First-principles data

- Hf2CN (space group R-3m): r²SCAN density 13.19 g cm⁻³, decomposition energy (negative if stable) -4 meV per atom, atomization energy per atom 7.84 eV/atom, DOS at EF 0.22 per eV per atom
- Ta4NiSi (space group P4/mcc): r²SCAN magnetic moment 0.00 Bohr magnetons per atom
- Na2SnF6 (space group P42/mnm): HSE06 computed electronic band gap 7.71 eV
- cubic K2SiF6: r²SCAN, of the electrons alone, at long wavelengths birefringence Δn 0.000, refractive index n 1.376 [experimental value: refractive index 1.34 (hieratite, at 589 nm)]
- Ni2ZrAl (space group Fm-3m): r²SCAN density 6.95 g cm⁻³, decomposition energy (negative if stable) 31 meV per atom, atomization energy per atom 5.25 eV/atom, DOS at EF 0.78 per eV per atom
- OsBi2 (space group Pnnm): HSE06 computed electronic band gap 0.45 eV
- Na4BeP2 (space group R-3m): r²SCAN+rVV10 density 1.68 g cm⁻³, decomposition energy (negative if stable) 19 meV per atom, atomization energy per atom 2.71 eV/atom
- fcc NbH2: anisotropic Eliashberg theory in r²SCAN Tc (anisotropic Eliashberg, r2SCAN) 1.4 K
- Ca2BiCl (space group R-3m): r²SCANh volume 31.1 Å³ per atom
- ScPt2Si (space group Cmcm): r²SCAN density 12.11 g cm⁻³, decomposition energy (negative if stable) -4 meV per atom, atomization energy per atom 6.23 eV/atom, DOS at EF 0.25 per eV per atom
- LiMgSb (space group F-43m): HSE06+D3 magnetic moment 0.00 Bohr magnetons per atom
- RbLaSe2 (space group R-3m): r²SCAN+rVV10 highest value of the Brillouin figure n⁷p²/(ρv) 338.3 10⁻⁹ m² s/kg, pressure dependence of the mean index of refraction d⟨n⟩/dP 15.88 10⁻³ per GPa, maximum stress-optic coefficient 15 per TPa, maximum acousto-optic figure of merit M2 for longitudinal waves 12.34 10⁻¹⁵ s³/kg
- K2ZrF6 (space group C2/c): HSE06 computed electronic band gap 8.00 eV
- tetragonal BaMoO4: HSE06 computed smallest valence-to-conduction band separation at the same k-point 5.59 eV [experimental value: optical gap 4.5 eV (scheelite, powder, ball-milled 5 h at 500 rpm, crystallite size 24 nm, UV-Vis absorption)]
- SrZnAl3 (space group I4mm): PBEsol with the coupling to phonons Sommerfeld coefficient 3.90 mJ/(mol K²)
- baddeleyite-type ScOF: HSE06 computed electronic band gap 6.40 eV